Simulation summary

layer of atomic O on the Ir(111) surface, O coverage of 10.3 atoms/nm² / BEEF-vdW on rescaled rev-vdW-DF2 geometries (remark: the same calculation in rev-vdW-DF2 missed its lab check on pure metals) / mean adsorption energy per O atom (O taken from gaseous H2O minus H2, negative if exothermic) 1.00 eV